Compound & Symmetry & Case & Method & Remark & Mean atomic volume [Å³ per atom] \\
\hline
barium calcium lanthanum nitride Ba$_3$CaLa$_2$N$_4$ & Pm & at a pressure of 4.5 GPa & PET-OMAD-S (machine-learned potential) & - & 23 \\
Co-Pt-In compound CoPt$_6$In & P4/mmm & - & DFT (PBEsol) & not the ground state & 15 \\
Li$_4$Y$_4$Se$_3$STe$_4$ & Pm & - & PET-MAD-S 1.6 (machine-learned potential) & - & 26 \\
C$_{13}$H$_{17}$F$_2$N$_5$O$_2$Pt & P$\bar{1}$ & - & r²SCAN+D3(BJ) & - & 9 \\